At the r2SCAN level, Sc6AsN2S3 (No. 12) shows a L* of 57, a CIELAB a* of -1, a CIELAB b* of 2 and a C* (CIELAB color) of 3.
At the r2SCAN level, Nb5B2S2 (No. 64) shows a N(EF) of 0.49 per eV per atom.
At the r2SCAN+U level, FeLiF3 (No. 11) shows a volume per atom of 11 Å³/atom.
According to r2SCAN + SOC, Pa2Pb2S7 (No. 44) has a SOC-induced valence-band spin splitting of 0.00 meV and a spin-splitting energy ΔE (CB) of 79 meV.